Calculated properties

- Sc₅AgS₈ [F4̄3m]: B1WC theoretical electronic band gap 2.42 eV